MgCoO₃ [R-3] by DFT (PBE) → a-axis length 4.944 Å, unit-cell edge length c 13.65 Å, density 4.526 g cm⁻³, average nearest-neighbor distance ⟨d_NN⟩ 1.906 Å
AgCuCoAl [F-43m], at 10 GPa by DFT (PBEsol) → atomic volume 12.2 Å3/atom